{"formula": "HfZrO4", "sg": "Pc, #7", "xc": "GW (G0W0@PBEsol)", "calculated bandgap energy [eV]": 5.7}
{"formula": "GeSi2", "sg": "P-3m1, #164", "case": "under uniaxial strain of +2.4% in the [1-100] direction", "xc": "GW (G0W0@PBE)", "calculated smallest valence-to-conduction band gap at the same k-point [eV]": 1.467}
{"formula": "Mg4Ag3Au", "sg": "Im-3m, #229", "case": "(001)-plane biaxial strain: -2.25%, cell clamped out of plane", "xc": "r2SCAN", "remark": "doubtful: the k-mesh, or the interpolation on it, may be too coarse", "energy relative to the unstrained structure [meV per atom]": 10.54}
{"formula": "Ta2O5", "sg": "Pbam, #55", "xc": "PBEsol", "static dielectric constant": 13, "expt.": "Ta2O5 (amorphous): static permittivity 25"}
{"formula": "Ba2GdTaO6", "sg": "I4/m, #87", "xc": "PBE+U", "heat of formation [eV atom⁻¹]": -3.6}
{"formula": "MoNiCuAl", "sg": "Pmmm, #47", "case": "(001)-plane biaxial strain: +1%, cell clamped out of plane", "xc": "PBEsol", "⟨d_NN⟩ [angstrom]": 2.626, "shortest bond length from Cu to its first coordination sphere [angstrom]": 2.626, "longest Cu–neighbour distance in the first coordination sphere [angstrom]": 2.663}
{"formula": "Zn2SSe", "sg": "P-4m2, #115", "xc": "HSE06", "calculated bandgap energy [eV]": 2.8}
{"formula": "Ga3PNSb", "sg": "Cm, #8", "xc": "MACE-MPA-0 (machine-learned potential)", "lowest Γ-point phonon frequency excluding acoustic modes (imaginary reported as negative) [1/cm]": 68.28}